Calculated properties

1. rhombohedral WTa3C3 in R3m, No. 160: HISS density of states within about 0.4 eV of the Fermi level 0.345 states/eV per atom